Within r2SCAN meta-GGA, K3RbF8 (space group Immm) is found to have a mean interatomic distance between potassium and its 10 nearest neighbouring atoms of 2.768 Å.